Computed values

Calculations on Mg replacing B in c-boron nitride (charge 0, spin 1/2, about C3v symmetry, nucleus: B with 4 N at 1.53 to 1.57 Å, 1.53 Å from the atom with the most spin, mean of 3 alike) with r2SCAN on HSE06 geometries yield a quadrupole coupling eQVzz/h of ¹¹B of 0.33 MHz and a net spin on the atom (in its Voronoi cell) of -0.004 electrons.